Simulation summary

Q: What does r²SCAN give for a Zn atom (bonded to 4 O; 3.69 Å from the defect) at an O vacancy (charge +2; the missing O was bonded to 4 Zn; nearest metals Zn at 2.1 Å, Zn at 2.6 Å, Zn at 2.7 Å, Zn at 2.8 Å and Zn at 3.4 Å) in amorphous Ga-Zn oxide (Ga:Zn = 1:5) (remark: such values missed their lab check; a learned potential made the glass)?
A: The ⁶⁷Zn quadrupolar coupling constant C_Q is -18.8 MHz and the η_Q is 0.82.